First-principles data

The band of the Hf-O stretch of O bonded to Hf and Si (mixed with the antisymmetric Hf-O stretch of O bonded to three Hf and Si; one mode per cell) at the reacting site after the step O-H* + SiCl4 → O-SiCl3* + HCl on hydroxylated monoclinic HfO2(-111), with 2.3 terminal OH and 2.3 bridging OH per nm² (1.3 nm² cell) was studied in r2SCAN+rVV10 (remark: the product may have lower forms), where its average length of the bonds undergoing the stretching vibration equals 2.052 Å, its k∥ (Cartesian, interatomic, along the bond) equals 10.1 eV/Å² and its proportion of the band due to the named motion equals 68 %.